GaN, In_Ga-Mn_Ga, charge -1, spin 5/2, about Cs symmetry, nucleus: Mn with 4 N at 2.06 to 2.07 Å, part of the defect and with the most spin by r2SCAN on HSE06 geometries (remark: transition-metal guests' couplings missed their lab check; the orbital term is left out, and may be large) => ⁵⁵Mn isotropic hyperfine coupling constant -73.9 MHz, dipolar part T of the ⁵⁵Mn hyperfine interaction (A∥ = a_iso + 2T) 0.24 MHz